| compound | space group | case | functional | remark | result |
|---|---|---|---|---|---|
| Ru(cymene)(chd) adsorbed on Ru(10-11) | - | chd: 1,3-cyclohexadiene, cymene: p-cymene | r2SCAN+rVV10//rev-vdW-DF2 | the same calculation in rev-vdW-DF2 missed its lab check on binding energies | harmonic free energy of adsorption at 10 Pa (200 °C) -1.13 eV; harmonic free energy of adsorption at 10 Pa (300 °C) -0.83 eV; harmonic free energy of adsorption at 10 Pa (400 °C) -0.53 eV |
| amorphous InGaZnO4 (cooled at 270 K/ps) | - | O atom (bonded to 2 Ga and 1 Zn at 1.88 to 2.00 Å), defect-free, quenched sample 7 | r2SCAN meta-GGA | such values missed their lab check; a learned potential made the glass | quadrupole coupling C_Q of ¹⁷O 4.88 MHz; field-gradient asymmetry η 0.59 |
| clean Si-Co-Si trilayer-terminated CoSi<sub>2</sub>(111) | - | C atom (bonded to 3 C and N; C-C 1.52 to 1.53 Å, C-N 1.55 Å) of intact adsorbed SiH2(NHtBu)2, surface coverage 0.91 nm⁻² | r2SCAN on r2SCAN+rVV10 geometries | at best metastable, as a reacted form is lower | Bader charge of C (ground state) 0.30 e; Bader charge of C (with the core hole, counting its charge) -0.73 e; adsorbate's gain of Bader electrons with the core hole (which overstates the charge transfer) 0.39 |
| amorphous SiO2 with 4.1 OH per nm² | - | band of the Si-O stretch of O bonded to Hf and Si (the lower in wavenumber of 2 such; one mode per cell) at the reacting site after the step O-H* + O-Hf(C5H5)(NMe2)2* → (O)2Hf(C5H5)(NMe2)* + HNMe2 (earlier: HfCp(NMe2)3 binds at O-H and loses NMe2 as HNMe2), 1.5 nm² cell | DFT (PBEsol) | not checked against measurements; one small patch, and a learned potential made the glass; the product may have lower forms; rough, from few k-points | infrared intensity (per cell, summed over both in-plane directions) 350 km/mol |
| (100)-oriented Si slab with a 2×1 reconstruction and every dimer atom singly terminated by F | - | one impact of a neutral 15 eV Ar atom, incident along the normal, aimed at a point 0.1 Å from the highest Si atom, on a line that passes 0.59 Å from F 1.5 Å above the top and 0.10 Å from Si at the top, slab at 0 K, depths below the host's highest atom, negative above it | r2SCAN molecular dynamics | one trajectory, not a mean | gain in potential energy (at 59.1 fs) 4.99 eV; gain in potential energy (at 99.9 fs) 7.37 eV; gain in potential energy (at 142.4 fs) 10.24 eV; gain in potential energy (at 184.4 fs) 8.95 eV; gain in potential energy (at 253.4 fs) 7.23 eV; gain in potential energy (at 286.4 fs) 6.60 eV |
| clean Ir(111) surface | - | C atom (in C14H17Ru; bonded to 3 H and C) of the adsorbed product of the step Ru(EtCp)2 → C14H17Ru* + H* (Ru(EtCp)2 dissociates at a C-H bond of an ethyl's CH3), surface coverage 0.98 nm⁻² | r2SCAN+rVV10 | the product may have lower forms | bond length C-H 1.09 Å; bond length C-C 1.53 Å; height above the adsorbate-free surface's top heavy atom 3.9 Å |
| wurtzite GaN | P6<sub>3</sub>mc, hexagonal | Se substitutional on N (Se<sub>N</sub>), defects of charge +1 at 1 × 10²⁰ cm⁻³, no scattering by free electrons or holes | HSE06 (partly with r2SCAN force constants) + T-matrix and Boltzmann transport | the same calculation in r2SCAN missed its lab check on dopants that give free carriers; the defect's scattering is probably a little low | mean phonon-defect scattering rate (1 THz) 0.071 ns⁻¹; mean phonon-defect scattering rate (1.5 THz) 0.46 ns⁻¹; mean phonon-defect scattering rate (2 THz) 2.1 ns⁻¹; mean phonon-defect scattering rate (3 THz) 66 ns⁻¹; mean phonon-defect scattering rate (4 THz) 82 ns⁻¹; mean phonon-defect scattering rate (6 THz) 56 ns⁻¹ |
| Σ5 (110)/(7-10)[001] asymmetric tilt grain boundary in rock-salt TiN | - | - | LAK + Landauer transport | the same calculation in r2SCAN missed its lab check on pure metals' clean boundaries | specific resistance 1.95 fΩ m²; mean electron reflection probability (incident from the (110) grain) 71.5 %; mean electron reflection probability (incident from the (7-10) grain) 68.7 %; Landauer conductance per area 0.3597 ×10¹⁵ S/m² |
| an interstitial N2 molecule in amorphous In-Ga-Zn oxide (In:Ga:Zn = 5:1:6) | - | at a site beside a void where it rests at charge 0 as an N2 molecule, with N bonded to Zn at 2.43 Å, and N bonded to no metal, Fermi level at the conduction band minimum, against N2 gas | HISS | a learned potential made the glass; not checked against measurements; without dispersion; one site in one model | formation energy (charge 0) 0.81 eV |
| α-Al<sub>2</sub>O<sub>3</sub> | - | H interstitial defect neighboring a F substitutional on O (H<sub>i</sub>–F<sub>O</sub>), charge +1, spin 1/2, about C1 symmetry, nucleus: O with 4 Al at 1.87 to 1.97 Å and 1 H at 2.06 Å, 2.06 Å from the atom with the most spin | DD-PBE0 on HSE06 geometries | this charge is never the stable one | isotropic ¹⁷O hyperfine coupling a -36.3 MHz; axial ¹⁷O hyperfine coupling b (A∥ = a + 2b) -8.63 MHz; quadrupole coupling eQVzz/h of ¹⁷O 2.25 MHz; net spin on the atom (in its Voronoi cell) 0.046 electrons |
| CaAuBi | P6<sub>3</sub>mc, hexagonal | r2SCAN-optimized geometry | LAK | without dispersion, so weakly bound layers or chains may lie too far apart; its Fermi surface is small, so slight doping could change this greatly | ballistic conductance per area (across the (0001) plane) 0.0268 ×10¹⁵ S/m²; ballistic conductance per area (across the (10-10) plane) 0.0425 ×10¹⁵ S/m²; ballistic conductance per area (across the (11-20) plane) 0.0422 ×10¹⁵ S/m²; ballistic conductance per area (across the (10-11) plane) 0.0394 ×10¹⁵ S/m² |
| zinc-blende GaAs | F-43m | vacancy of As next to a vacancy of Ga, charge -1, spin 1/2, about Cs symmetry, nucleus: Ga with 4 As at 2.46 Å, 4.03 Å from the atom with the most spin, mean of 2 alike | DD-PBE0 on HSE06 geometries | this charge is never the stable one; the isotropic part lacks core polarization | isotropic ⁶⁹Ga hyperfine coupling a 72.5 MHz; axial ⁶⁹Ga hyperfine coupling b (A∥ = a + 2b) 4.38 MHz |